DFT results

| compound | space group | case | theory | remark | result |
|---|---|---|---|---|---|
| corundum (aluminum(III) oxide) | - | F at the O position complexed with an Al monovacancy, charge -2, atom: F with 3 Al at 1.87 to 2.09 Å, part of the defect | r²SCAN ΔSCF | such values missed their lab check, which had only other elements | F 1s binding energy minus that of fluorine substituting for oxygen in charge state +1 -1.37 eV; F 1s initial-state CLS vs. F_O (q = +1) -1.59 eV; F 1s XPS shift due to final-state effects (referenced to fluorine substituting for oxygen in the +1 charge state) 0.22 eV |
| alpha-quartz silicon(IV) oxide | - | F at the O position complexed with Mg at the Si position, charge -1, atom: F with 1 Si at 1.61 Å and 1 Mg at 2.04 Å, part of the defect | PBEsol ΔSCF on r²SCAN geometries | such values missed their lab check, which had only other elements | F 1s binding energy minus that of fluorine substituting for oxygen in charge state +1 -3.20 eV |
| pristine W(110) | - | F atom (bonded to 2 W of the surface; one of 2 alike) of reacted hexafluorobutadiene (split into 3 × F (on W) and C4F3 (on W)), coverage 0.88 per nm² | RPBE ΔSCF on r²SCAN+rVV10 geometries | not checked against measurements; other products may be lower | F 1s binding energy shift relative to F bonded to C in gas-phase C₄F₆ (1.31 Å from its heavy neighbor), with the adsorbate-free surface's work function added -5.69 eV |
| bare TiN (100) substrate | - | F atom (bonded to Si, and to Ti of the surface; one of 4 alike) of intact adsorbed SiF4, coverage 0.86 per nm² | PBEsol ΔSCF on r²SCAN+rVV10 geometries | not checked against measurements | F 1s XPS chemical shift referenced to F bonded to Si in the free SiF₄ molecule after addition of the adsorbate-free surface's work function -4.71 eV |
| clean (1̄11)-oriented monoclinic ZrO₂ surface | - | F atom (bonded to C; one of 5 alike) of intact adsorbed hexafluoroacetylacetone (enol), coverage 0.75 per nm² | r²SCAN ΔSCF on r²SCAN+rVV10 geometries | not checked against measurements; at best metastable, as a reacted form is lower | ΔBE(F 1s) relative to F in gas-phase hfacH with F–C bond length 1.34 Å -1.41 eV; initial-state part of the F 1s shift (relative to F bonded to C in gaseous Hhfac, 1.34 Å from its heavy neighbour) -0.29 eV; final-state (screening) part of the F 1s shift (relative to F bonded to C in gaseous Hhfac, 1.34 Å from its heavy neighbour) -1.12 eV |
| hydroxylated monoclinic HfO2(-111), with 2.3 terminal OH and 2.3 bridging OH per nm² | - | F atom (bonded to C, and to Hf of the surface; one of 2 alike) of intact adsorbed octafluorocyclobutane, coverage 0.76 per nm² | HSE06 ΔSCF on r²SCAN+rVV10 geometries | not checked against measurements | F 1s binding energy minus that of F bonded to C in gaseous C₄F₈ -0.64 eV |
| bare NiAl (110) substrate | - | F atom (bonded to Al of the surface) of reacted hexafluorobutadiene (split into 2 × F (on Al) and C4F4 (on Al and Ni)), coverage 1.08 per nm² | RPBE ΔSCF on r²SCAN+rVV10 geometries | not checked against measurements; other products may be lower | F 1s binding energy shift relative to F bonded to C in gas-phase C₄F₆ (1.31 Å from its heavy neighbor), with the adsorbate-free surface's work function added -6.63 eV |
| clean C54-TiSi₂(001) | - | F atom (bonded to Ti of the surface; one of 2 alike) of reacted MoF6 (split into F4Mo (on Si and Ti) and 2 × F (on Ti)), coverage 0.64 per nm² | RPBE ΔSCF on r²SCAN+rVV10 geometries | not checked against measurements; the thin slab distorts; the surface is metastable, as it has a lower form; other products may be lower | F 1s XPS chemical shift referenced to F bonded to Mo in the free MoF₆ molecule after addition of the adsorbate-free surface's work function -5.65 eV |
| bare Si(100) slab with p(2×2) dimer buckling | - | F atom (bonded to Si of the surface; one of 3 alike) of reacted ClF3 (split into Cl (on Si) and 3 × F (on Si)), coverage 0.85 per nm² | r²SCAN ΔSCF on r²SCAN+rVV10 geometries | not checked against measurements; other products may be lower | ΔEB(F 1s) vs. the mean for inequivalent Cl-bound F in ClF₃(g) -2.64 eV; initial-state part of the F 1s shift (relative to F bonded to Cl in gaseous ClF3, the mean over its unlike such atoms) -1.19 eV; final-state (screening) part of the F 1s shift (relative to F bonded to Cl in gaseous ClF3, the mean over its unlike such atoms) -1.45 eV |
| bare amorphous InGaZnO₄ substrate | - | F atom (bonded to Mo; one of 4 alike) of intact adsorbed MoF6, coverage 0.86 per nm² | r²SCAN ΔSCF on r²SCAN+rVV10 geometries | not checked against measurements; one small patch, and a learned potential made the glass; partly dissociated, with a bond stretched by over 18%; a bond of the surface opens; less sure, as electrons probably drifted into a level that the hole pulls down | F 1s binding energy minus that of F bonded to Mo in gaseous MoF₆ -2.10 eV; final-state term of ΔBE(F 1s) vs. gas-phase MoF₆ (reference F bonded to Mo) -1.49 eV |
| pristine Mo(110) | - | F atom (in F3Si; bonded to Si) of reacted SiF4 (split into F3Si (on Mo) and F (on Mo)), coverage 0.89 per nm² | RPBE ΔSCF on r²SCAN+rVV10 geometries | not checked against measurements; other products may be lower | F 1s XPS chemical shift referenced to F bonded to Si in the free SiF₄ molecule after addition of the adsorbate-free surface's work function -4.05 eV |
| rutile SnO2 | P42/mnm | F on O's site next to a vacancy of O, charge +1, atom: F with 3 Sn at 2.07 to 2.27 Å, part of the defect | r²SCAN ΔSCF | such values missed their lab check, which had only other elements | F 1s binding energy minus that of fluorine substituting for oxygen in charge state +1 -0.64 eV; F 1s initial-state CLS vs. F_O (q = +1) -0.44 eV; F 1s XPS shift due to final-state effects (referenced to fluorine substituting for oxygen in the +1 charge state) -0.20 eV |
| 4H-carborundum | #186 | F at the C position complexed with a C monovacancy, 4H polytype, charge +1, on the C site with 4 Si at 1.89 Å and the C site with 4 Si at 1.88 to 1.90 Å, atom: F with 1 Si at 1.64 Å, part of the defect | HSE06 ΔSCF on r²SCAN geometries | such values missed their lab check, which had only other elements | F 1s binding energy minus that of fluorine substituting for carbon in charge state +1 -0.82 eV |
| (2×2)-O_hcp/Ru(0001) at θ_O = 0.25 | - | F atom (bonded to Ru of the surface) of adsorbed atomic F, coverage 0.99 per nm² | RPBE ΔSCF on r²SCAN+rVV10 geometries | not checked against measurements | F 1s XPS chemical shift referenced to F bonded to H in the free HF molecule after addition of the adsorbate-free surface's work function -7.20 eV |
| bare InP(110) | - | F atom (bonded to P of the surface) of reacted F2 (split into F (on P) and F (on In)), coverage 0.68 per nm² | r²SCAN ΔSCF on r²SCAN+rVV10 geometries | not checked against measurements; other products may be lower | F 1s binding energy shift relative to F bonded to F in gas-phase F₂ -5.93 eV; initial-state contribution to the F 1s core-level shift relative to F bonded to F in gas-phase F₂ -2.30 eV; final-state term of the F 1s CLS (ref. F bound to F in gas-phase F₂) -3.63 eV |
| wurtzite gallium mononitride | - | F at the N position complexed with P at the N position, charge 0, atom: F with 3 Ga at 1.91 to 2.46 Å, part of the defect | r²SCAN ΔSCF | such values missed their lab check, which had only other elements | F 1s binding energy minus that of fluorine substituting for nitrogen in charge state +2 -1.77 eV; F 1s initial-state CLS vs. F_N (q = +2) -2.09 eV; F 1s XPS shift due to final-state effects (referenced to fluorine substituting for nitrogen in the +2 charge state) 0.32 eV |